Calculated properties

Within r²SCAN, phosphorus substituted for cobalt at the Σ11 (113)[1-10] symmetrical tilt grain boundary in fluorite-structured CoSi<sub>2</sub> (0.94 nm² per solute atom) (remark: not checked against measurements; the host has moments that may be an artifact; the fracture surfaces are metastable) is found to have a Rice-Wang ΔW<sub>sep</sub> per solute, no solute migration to a better surface site after cleavage (< 0 embrittling) of -0.84 eV, a W<sub>sep</sub>(segregated) − W<sub>sep</sub>(clean), as-cleaved solute position of -0.14 J/m² and a FS segregation energy of the solute from a substitutional site in bulk CoSi<sub>2</sub>, solute remaining at the site exposed by cleavage (negative = bound) of -1.14 eV. Within HSE06 on r2SCAN geometries, O_i at the 90° C-core Shockley partial in cubic CSi (F-43m) (Burgers vector 1/6⟨112⟩, line along ⟨110⟩, glide plane (111), core structure: glide set, with the double-period reconstruction, one defect per 12.3 Å of line) (remark: not checked against measurements) is found to have a thermodynamically stable defect charge state at the core, midgap Fermi level of 2 e, an equilibrium charge state q in the bulk for E<sub>F</sub> = E<sub>VBM</sub> + E<sub>g</sub>/2 of 0.00 e and an ε(+2/+1) − E<sub>VBM</sub>,bulk at the core of 1.54 eV. the surface reaction NiCl<sub>2</sub>(ads) → NiCl(ads) + Cl(ads) on Ni/Si-terminated NiSi(111) initially covered with 5.2 I adatoms per nm² (in-plane cell area 1.16 nm²) was studied in optB88-vdW//rev-vdW-DF2 (remark: this method puts whole depositions too far uphill; the layer rearranges into a higher form than its reference, and a lower one may exist; it may split as it lands), where its reaction energy for separately adsorbed reactants and products equals -0.62 eV. Si on Ru's site in a stack of amorphous Al2O3 between Ru(0001) electrodes (in the electrode's outer plane at interface 1, at a site bonded to 1 O + 9 Ru, 10.5×10¹³ per cm²) was studied in HSE06 (remark: one site in one model; run without spin; only its sign was checked against measurements), where its ΔΦ<sub>e</sub>, positive for increasing effective work function equals -0.12 eV. Mg at the coincidence-site interface formed by Cu(111) and wurtzite-type AlN(000-1) with N termination (Γ = 1/0.72 atoms/nm², 13:9 interface supercell, twisted by 13.9°, AlN lattice strained -2.2% and -2.2%) was studied in r²SCAN (remark: this method missed its lab check; an idealized interface, with no sites tried inside the AlN; the cell's two interfaces act on each other across the thin layer; the fracture surfaces are metastable; the conductor would break within itself first; includes a transfer of charge that parted faces wouldn't have), where its Δ(2γ_int) per solute atom in the Rice-Wang model, solute on the AlN fracture surface (negative = embrittling) equals -2.21 eV and its areal change in work of separation caused by the solute (negative if embrittling), solute on the AlN fracture surface equals -0.49 J/m². the transition state of the gas-phase protolysis VOCl3 + (CH3)3CNH2 → VO((CH3)3CNH)Cl2 + HCl (singlet path) was studied in ωB97X-D3(BJ), where its distance between the H and Cl atoms of the bond being made equals 1.50 Å and its Mayer bond order between the bond-forming H and Cl atoms equals 0.61. cation-deficient wurtzite ZnO with 4.17% of cation sites vacant to compensate Sc on 8.33% of cation sites (stress-free, Zn<sub>42</sub>Sc<sub>4</sub>O<sub>48</sub> SQS supercell, one configuration, monodomain) was studied in r2SCAN+rVV10 (remark: functionals disagree widely), where its piezoelectric tensor component e33 at fixed internal coordinates equals -0.59 C/m² and its internal-strain contribution to the piezoelectric constant e33 equals 2.45 C/m². Within r2SCAN+rVV10//rev-vdW-DF2, AlH<sub>2</sub>F(ads) → AlH<sub>2</sub>(ads) + F(ads) on Al-terminated Ni<sub>2</sub>Al<sub>3</sub>(10-11) (remark: the same calculation in rev-vdW-DF2 missed its lab check) is found to have an activation energy (E<sub>a</sub>) relative to the adsorbed reactant state of 0.37 eV and a saddle-point energy with respect to the gaseous reactant of -2.15 eV. the reaction SiH3CH3* → SiH2CH3* + H* on Si-terminated PtSi(011) (axes b < a < c) precovered with 6.3 Cl per nm² (1.58 nm² cell) was studied in r2SCAN+rVV10//rev-vdW-DF2 (remark: the same calculation in rev-vdW-DF2 missed its lab check on clean surfaces' barriers; the surface itself rearranges), where its activation energy (E<sub>a</sub>) relative to the adsorbed reactant state equals 0.51 eV, its reverse barrier height, E<sub>b</sub>,rev, from products at infinite separation on the surface equals 0.70 eV and its saddle-point energy with respect to the gaseous reactant equals 0.28 eV. acid hydrolysis of the Si–O bond in the SiO<sub>2</sub> cluster model SiF<sub>3</sub>-OSiH<sub>3</sub> by aqueous H<sub>3</sub>O⁺ (1 M etchant, 6 more waters treated explicitly, associative channel) was studied in r2SCAN-D4/SMD//B3LYP-D4 (remark: this method missed its lab check; probably too high, as the hydronium must stay beside the bond), where its Gibbs free energy of the reactant complex relative to the separated reactants at 25 °C equals 25.2 kJ mol⁻¹, its activation free energy from the separated reactants to the first transition state (Si–O bond formation) at 25 °C equals 34.5 kJ mol⁻¹, its G(first intermediate, adduct) − G(separated reactants) at 25 °C equals 20.1 kJ mol⁻¹, its relative Gibbs energy of the adduct INT2 (25 °C, separated reactants as zero) equals 16.6 kJ mol⁻¹, its G<sub>rel</sub> of the 3rd TS (H transfer, T = 25 °C, zero at separated reactants) equals 29.7 kJ mol⁻¹ and its G(INT3, adduct) − G(separated reactants) at 25 °C equals 31.7 kJ mol⁻¹. Hf migration by the vacancy mechanism in TaN (P-62m) (on Ta's site, paired with a vacancy of Ta, rich limits set by the pure elements or spontaneous vacancies, ignoring other compounds) was studied in RPBE on r2SCAN geometries (remark: the same calculation in r2SCAN missed its lab check; may not be converged with the cell's size; diffusion in real samples may be far faster), where its activation energy for diffusion including vacancy formation in the tantalum-rich limit equals 5.75 eV and its activation energy for diffusion including vacancy formation in the nitrogen-rich limit equals 3.78 eV. Ge incorporated on the Zn sublattice in zinc-blende SZn (total spin moment of 1 μB in the +1 charge state and 0 μB in the 0 charge state) was studied in HSE06 (remark: such values missed their lab check), where its Franck–Condon shift d<sub>FC</sub> in charge state +1, from the geometry of charge state 0 equals 0.60 eV, its dimensionless Huang–Rhys coupling constant S for the defect relaxing in charge state +1 from its charge 0 geometry equals 18, its effective phonon frequency ħΩ for charge state +1 in the +1/0 configuration coordinate diagram equals 31 meV, its Franck–Condon shift d<sub>FC</sub> in charge state 0, from the geometry of charge state +1 equals 0.66 eV, its dimensionless Huang–Rhys coupling constant S for the defect relaxing in charge state 0 from its charge +1 geometry equals 21 and its effective phonon frequency ħΩ for charge state 0 in the +1/0 configuration coordinate diagram equals 30 meV. volume diffusion of magnesium in molybdenum was studied in r²SCAN (remark: this method missed its lab check), where its diffusion barrier of the Mg_MoV_Mo pair equals 1.40 eV. Within r2SCAN molecular dynamics, the recoil ejection of Ir from the surface of clean Ir(100) (outward normal recoil of the highest atom, an Ir with 8 Ir-Ir surface bonds, cell area 1.18 nm², 0 K) (remark: not checked against measurements) is found to have an estimated kinetic energy remaining in the outward motion of Ir once free of the surface, given a recoil of 9.032 eV of 0.50 eV and an estimated kinetic energy remaining in the outward motion of Ir once free of the surface, given a recoil of 11.46 eV of 2.96 eV. Sb incorporated on the Zn sublattice in TeZn (q = +1, n<sub>def</sub> = 1 × 10²⁰ cm⁻³, no scattering by free carriers) was studied in PBEsol (partly with r2SCAN force constants) + T-matrix and Boltzmann transport (remark: the same calculation in r2SCAN missed its lab check on dopants that give free carriers; from a small supercell, whose images affect the defect strongly), where its average defect scattering rate of 0.5 THz phonons from mass contrast alone equals 0.022 ns⁻¹, its average defect scattering rate of 1 THz phonons from mass contrast alone equals 1.0 ns⁻¹, its average defect scattering rate of 1.5 THz phonons from mass contrast alone equals 13 ns⁻¹ and its average defect scattering rate of 2 THz phonons from mass contrast alone equals 7.8 ns⁻¹. Within HISS, •Ge(Ge)_3 with added OH near the interface between HfO<sub>2</sub> and Ge(001) (0.6 Å inside the Ge from interface 2, where its bottom (001) surface meets HfO<sub>2</sub>) (remark: one site in one model; the site was built around H, so may be tight; a lower structure may be missing; the passivant also bonds to other atoms; a nearby site is lower; a lower state of another sort isn't counted; its depth differs with its charge; not checked against measurements) is found to have a passivation energy relative to molecular O<sub>2</sub> and H<sub>2</sub>, E<sub>F</sub> at Ge mid-gap, negative when exothermic of -3.89 eV and a reaction energy for passivation by H<sub>2</sub>O with release of 1/2 H<sub>2</sub> (E<sub>F</sub> at Ge mid-gap, negative = exothermic) of -1.13 eV. The reaction O-Co(iPr-amd)* + H2S → O-Co(SH)* + HiPr-amd (co-reactant's ligand exchange; following O-H* + Co(iPr-amd)2 → O-Co(iPr-amd)* + HiPr-amd; the grafted Co is bonded to one O and one OH of the surface; iPr-amd = N,N'-diisopropylacetamidinato) on low-cristobalite SiO<sub>2</sub>(101) with 4.9 single silanol groups per square nanometre (A = 1.63 nm² per surface cell) was studied in transition-state theory on rev-vdW-DF2//r2SCAN+rVV10 (remark: r2SCAN+rVV10 missed its lab check on barriers; the products lie above the transition state; the reference surface isn't in its lowest form; the reference surface relaxed to a lower form), where its base-10 logarithm of the per-site rate (s⁻¹, per free site) of barrier crossing from the gas at 1 Torr and 300 °C equals 4.7, its base-10 logarithm of the per-site rate (s⁻¹, per free site) of barrier crossing from the gas at 1 Torr and 400 °C equals 4.2, its lg(k/s⁻¹), adsorbed state → TS, at 100 °C equals 11.3, its lg(k/s⁻¹), adsorbed state → TS, at 200 °C equals 11.4, its lg(k/s⁻¹), adsorbed state → TS, at 300 °C equals 11.5 and its lg(k/s⁻¹), adsorbed state → TS, at 400 °C equals 11.5. A surface Zn atom (bonded to 3 O, and to F of the adsorbate; 1.0 Å below the adsorbate-free surface's top heavy atom; one of 3 alike) beside reacted MoF6 (split into F5MoO (with O from the slab, on Zn) and F (on Zn)) on pristine wurtzite ZnO(10-10) (at a coverage of 0.75/nm²) was studied in HSE06 ΔSCF on r2SCAN+rVV10 geometries (remark: its lab check passed, but had no case like this; other products may be lower), where its ΔBE(Zn 2p3/2) vs. the substrate peak equals 0.23 eV. a single N atom inserted into amorphous Al<sub>60</sub>Ti<sub>40</sub> (averaged over cells) was studied in r2SCAN on a learned potential's geometries (remark: a learned potential made the glass; too high, as those sites weren't relaxed in DFT), where its median relative energy of the remaining sites above the ground-state site equals 1.60 eV. Within r²SCAN, an ordered alloy formed by replacing 1 out of every 8 Ga atoms with B in GaN (P6<sub>3</sub>mc) (wurtzite phase, neutral Ga<sub>7</sub>BN<sub>8</sub> cell with P3m1 symmetry, under uniaxial tensile stress in the [0001] direction) is found to have a volume strain ε<sub>V</sub> in tension at ε = 1% of 0.6 %, a volume strain ε<sub>V</sub> in tension at ε = 2.5% of 1.6 %, a volume strain ε<sub>V</sub> in tension at ε = 5% of 3.3 %, a volume strain ε<sub>V</sub> in tension at ε = 6.2% of 4.2 %, a volume strain ε<sub>V</sub> in tension at ε = 7.5% of 5.1 % and a volume strain ε<sub>V</sub> in tension at ε = 8.1% of 5.6 %. A freestanding 1.09 nm thick membrane with (110) surface orientation, made of tetragonal Al<sub>3</sub>Ru<sub>2</sub> (I4/mmm) (conduction along [1-1-1] at 300 K, 5 atomic planes thick) was studied in PBEsol on rescaled r2SCAN geometries (remark: not checked against measurements), where its Sharvin conductance per unit width with E<sub>F</sub> shifted by -0.2 eV equals 4.71 G₀/nm, its Sharvin conductance per unit width with E<sub>F</sub> shifted by -0.1 eV equals 4.76 G₀/nm, its Sharvin conductance per unit width with E<sub>F</sub> shifted by +0.1 eV equals 5.38 G₀/nm and its Sharvin conductance per unit width with E<sub>F</sub> shifted by +0.2 eV equals 5.60 G₀/nm. Within LAK ΔSCF on r2SCAN geometries, an In atom (with a share of the trapped electrons; neighbours O at 2.22, 2.26 and 2.29 Å; H at 2.09 Å; nearest metal Zn at 2.74 Å; 2.09 Å from the defect) at an O vacancy holding one H (charge -1; as H on metal; the missing O was bonded to 1 In, 1 Ga and 1 Zn; nearest metals Ga at 1.7 Å, In at 2.2 Å, Zn at 2.4 Å, Zn at 3.1 Å and Zn at 3.2 Å) in amorphous In-Ga-Zn-O (In:Ga:Zn = 1:1:2) (remark: not checked against measurements; a learned potential made the glass; it may ionize in a larger cell; metals trap two of the electrons, and in HSE06 such forms are almost never as stable as charge +1; without the cell's charged background, about 0.2 eV higher per unit of positive charge) is found to have an In 3d core-level shift (CLS) from the mean In binding energy in the pristine film of -0.50 eV. AlH2I adsorbed on Al/Cu-terminated θ-CuAl2(101) was studied in detailed balance with unit sticking on r2SCAN+rVV10//rev-vdW-DF2 (remark: the same calculation in rev-vdW-DF2 missed its lab check on binding energies), where its common logarithm of the desorption rate coefficient k<sub>des</sub> in s⁻¹ at 200 °C equals -1.4, its common logarithm of the desorption rate coefficient k<sub>des</sub> in s⁻¹ at 300 °C equals 1.8 and its common logarithm of the desorption rate coefficient k<sub>des</sub> in s⁻¹ at 400 °C equals 4.1. An O atom (bonded to 2 Zr at 1.91 to 2.05 Å with an angle of 139°; 1.6 Å from the defect's centre; 2.6 Å into the monoclinic ZrO2(010) from the electrode's outer plane) at an O vacancy (4.2 Å into the monoclinic ZrO2(010) from the electrode's outer plane) in a stack of monoclinic ZrO2(010) between TiN(001) electrodes with 5.5 more O per nm² was studied in r2SCAN ΔSCF (remark: atoms' shifts narrowly missed their lab check; one small model of the interface; the shift's zero is unsure by a few tenths of an eV), where its O 1s BE shift (zero at the mean line of defect-free monoclinic ZrO<sub>2</sub>(010), 3–5.5 Å from the metal) equals 0.11 eV.